DFT results

InGaZnO4, oxygen recoil atom, layered Ga/Zn-ordered structure (b < a < c), 1 Ga + 3 In bonded neighbours, 182-atom box, T = 0 K, kick tilted about 3° from [001], 56° off the nearest bond direction, miss distance 1.7 Å to the O atom 4.5 Å ahead, single 15.7 eV run by HSE06 on r2SCAN geometries (remark: not checked against measurements) => excess energy of the relaxed damaged cell over the undamaged cell 4.96 eV
InGaAs2, recoiling In atom, CuAu-ordered zinc blende structure, bonded to 4 As, 144-atom cell at 0 K, kicked along [-0.52 -0.3 1], 24° from pointing at a bonded neighbour, on a line that passes 1.1 Å from the As atom 2.4 Å ahead, one trajectory after a recoil of 17.2 eV by r2SCAN (remark: not checked against measurements) => excess energy of the relaxed damaged cell over the undamaged cell 5.08 eV